Computed values

Formula & Symmetry & Functional & Static relative permittivity & experiment \\
\hline
CsPbF$_3$ & R3c, #161 & r²SCAN & 13.7 & - \\
ZrOF2·6H2O & P2/m & r2SCAN+rVV10 & 11.1 & - \\
Cs2KSc3Hf2S10 & C2/m & r2SCAN+rVV10 & 14.1 & - \\
BaTa$_2$O$_3$(AsO$_4$)$_2$ & R32, #155 & r²SCAN & 20.5 & - \\
V2O5 & Imm2 & r²SCAN & 33.1 & V2O5 (Pmmn): static permittivity 13.84 \\
BaBe$_2$(PO$_4$)$_2$ & P2$_1$/c, #14 & r²SCAN & 6.5 & - \\
Mg$_3$P$_2$ & R-3c, #167 & r2SCAN+rVV10 & 13.5 & - \\
Ba$_3$O$_2$Te & Immm, #71 & r²SCAN & 20.8 & - \\
ReSi$_2$CN$_3$ & R3m, #160 & r2SCAN+rVV10 & 9.2 & - \\
RbInW$_2$O$_8$ & P-3m1, #164 & HSE & 6.3 & - \\
ScP$_2$O$_6$F & I-42d, #122 & GGA-PBEsol & 7.7 & - \\
YAgTe$_2$ & P-42$_1$m, #113 & r2SCAN+rVV10 & 17.3 & - \\
α-GeSe & - & r2SCAN+rVV10 & 19.1 & - \\
KInTe$_2$ & I4/mcm, #140 & r2SCAN+rVV10 & 10.5 & - \\
LuTiNbO6 & R3 & HSE & 33.7 & - \\
InI & Cmcm, #63 & r2SCAN+rVV10 & 44.3 & static permittivity 26 (orthorhombic, 298 K) \\
AuRhS$_2$ & R-3m, #166 & r²SCAN & 12.8 & - \\
Sr2AuAs & Fm-3m & r²SCAN & 33.3 & - \\
monoclinic Cu$_2$GeS$_3$ & - & r²SCAN & 13.9 & - \\
InSbSe$_3$ & R3m, #160 & r²SCAN & 66.3 & - \\
Pb$_2$ZnO$_2$I$_2$ & C2/m, #12 & r2SCAN+rVV10 & 22.6 & - \\
AgSnCl$_3$ & R3c, #161 & r2SCAN+rVV10 & 14.8 & - \\
protoenstatite (MgSiO$_3$) & - & r²SCAN & 6.6 & MgSiO3 (enstatite, Pbca): static permittivity 8.23 (natural mineral) \\
Na$_3$AlAs$_2$ & Ibam, #72 & r2SCAN+rVV10 & 14.1 & - \\